Crystal; Symmetry; System; Theory; Remark; E_vac − E_CBM [eV]
Ca₃Ga₂Ge₄; C2/m; (010) surface, 4.1 Å slab; r²SCAN; -; 3.6
K₄BeP₂; R3̄m; (112̄0) surface, 13.8 Å slab; GGA-PBEsol; -; 2.2
ordered Cd₀.₅Hg₀.₅Se₀.₅Te₀.₅; R3m; (112̄0) surface, 4.5 Å slab; HSE06; -; 3.6
BaBi₂O₆; P3̄1m; (101̄1) surface, 3.7 Å slab; HSE06; -; 4.7
Hf₂TiS₂Se₄; C2/m; 2D sheet, 2-layer slab; rVV10; -; 5.5
Cs₂NaTiBr₆; Fm3̄m; (110) surface, 15.4 Å slab; r²SCAN; -; 4.5
Hf₂N₂Se; Immm; (100) surface, 7.1 Å slab; LDA; -; 2.9
CuGa₂AsSe₂; Cmc2₁; (010) surface, 6.8 Å slab; vdW-DF; -; 4.0
Li2EuGeS4; I-42m; (100) surface, 16.2 Å film; HSE06; -; 4.1
Zr₃Se₄Te₂; -; neutral vacancy on the selenium sublattice (V_{Se}) (site 1 of 2) in a sheet, 27-atom host supercell; HISS; -; 4.7
TiS₂; P6₃mc; 2D sheet, 3-layer slab; HSE06+D3; doubtful; 5.6
chalcopyrite CuBSe2; I-42d; (110) surface, 5.6 Å film; r2SCAN+D3(BJ)-ATM; -; 4.5